{"compound": "Ca2RuCuO6", "space_group": "R3", "system": "on the lattice of Ca2RuAgO6", "method": "HSE06", "remark": "doubtful", "calculated bandgap energy [eV]": 0.88}
{"compound": "ordered RbTe0.5Se0.5S2", "space_group": "P1", "system": "uniaxial strain ∥ [001]: +1.2%", "method": "HSE03+SOC", "calculated bandgap energy [eV]": 1.82}
{"compound": "Al2InAs3", "space_group": "Cmc21", "method": "HSE06", "calculated bandgap energy [eV]": 2.00}
{"compound": "LaCr2Si2", "space_group": "I4/mmm", "system": "+1.6% uniaxial strain along [110]", "method": "PBEsol", "calculated bandgap energy [eV]": 0.00}
{"compound": "Cs2KSnOF5", "space_group": "I4mm", "system": "uniaxial strain ∥ [110]: -2.4%", "method": "HSE06", "calculated bandgap energy [eV]": 4.75}
{"compound": "MgLaYAl", "space_group": "P-43m", "method": "PBEsol", "calculated bandgap energy [eV]": 0.00}
{"compound": "Ac2O3 (actinium oxide)", "space_group": "P-3m1", "system": "biaxial ε∥ = -3%, (0001) plane", "method": "HSEsol", "calculated bandgap energy [eV]": 4.72}
{"compound": "Cr2TaWN4", "space_group": "P3", "method": "v2-sregTM", "calculated bandgap energy [eV]": 0.00}